DFT results

rev-vdW-DF2 run on Ru(C₆H₆)(ads) → Ru(ads) + C₆H₆(ads) on Ru(0001) (remark: this method puts whole depositions too far uphill) finished: ΔE of reaction with adsorbates at infinite separation = -0.42 eV
RPBE//rev-vdW-DF2 run on bond scission of adsorbed CH₃CO that gives CH₃C* and O* on molybdenum (110) (remark: not checked against measurements) finished: ΔE of reaction with adsorbates at infinite separation = -1.69 eV